Computed values

trigonal TiTa2Mo6 (space group P-31m), Ag replacing Mo (AgMo), 1 out of 18
functional: r2SCAN meta-GGA
ΔE_sub: 2.29 eV